According to r2SCAN, Mg₂RuGa₆ [P3̄m1, trigonal] has a heat of formation of -0.2 eV atom⁻¹.

According to r2SCAN, MgPt₇Bi₂P₂ [I4/mmm, tetragonal] has a heat of formation of -0.6 eV atom⁻¹.

According to r2SCAN, CaAgIn₄ [Cmcm, orthorhombic] has a heat of formation of -0.3 eV atom⁻¹.

At the r2SCAN level, Ca₄MgAu₅ [P4/mmm, tetragonal] shows a heat of formation of -0.8 eV atom⁻¹.

At the r2SCAN level, Sr₂PbF₆ [Immm, orthorhombic] shows a heat of formation of -3.7 eV atom⁻¹.

According to r2SCAN, Fe₄Pt₅Ag [P4/mmm, tetragonal] has a heat of formation of -0.3 eV atom⁻¹.

At the r2SCAN level, Ni8Al [I4/mmm] shows a heat of formation of -0.2 eV atom⁻¹.

According to r2SCAN+rVV10, Bi3SnSe6 [P21/m] has a heat of formation of -0.4 eV atom⁻¹.